Q: What does r2SCAN give for cesium hexachlorotungstate(V) (C2/c) (remark: the magnetic order is undecided)?
A: The net magnetization is 0.00 μB/atom.

Q: What does r2SCAN+rVV10 give for Si<sub>2</sub>Te (Cmcm)?
A: The formation energy E<sub>f</sub> of the most favorable swap defect between two different elements is 2.62 eV.

Task: estimate the r2SCAN+rVV10 result for vanadium arsenide (111) (P6<sub>3</sub>/mmc).
Answer: electron work function 4.82 eV

Task: estimate the r2SCAN result for Nb8Mo8Al4C12O (P63/mmc) (no spin).
Answer: formation enthalpy -0.52 eV per atom

Task: estimate the r2SCAN result for Ho<sub>2</sub>ZnS<sub>4</sub> (Pnma).
Answer: bulk elastic modulus 73 GPa

Task: estimate the r2SCAN result for Li<sub>3</sub>LaSb<sub>2</sub> (P-3m1).
Answer: net magnetization 0.00 μB/atom

Q: What does r2SCAN give for Ti<sub>7</sub>Co<sub>16</sub>PbGe<sub>8</sub> (Fm-3m)?
A: The rigidity modulus is 84 GPa and the elastic modulus is 219 GPa.

Task: estimate the r2SCAN result for Pd<sub>8</sub>B (Fm-3m).
Answer: formation enthalpy -0.13 eV per atom

Task: estimate the r2SCAN+rVV10 result for ScTiGe<sub>4</sub> (110) (Amm2).
Answer: electron work function 4.23 eV

Q: What does r2SCAN+rVV10 give for ScInS<sub>3</sub> (P-1)?
A: The rigidity modulus is 18 GPa and the elastic modulus is 46 GPa.

Task: estimate the r2SCAN+rVV10 result for MgCd<sub>2</sub>ZnS<sub>4</sub> (001) (I-42m).
Answer: surface energy 0.83 J m-2

Task: estimate the r2SCAN result for tetragonal ErFe2Si2 (I4/mmm, #139).
Answer: formation enthalpy -0.58 eV per atom